Q: What does r²SCAN give for HfCoPt2 (P4/mmm, tetragonal)?
A: The nearest neighbours (Co–Pt) is 2.78 Å and the nearest neighbours (Hf–Pt) is 2.78 Å.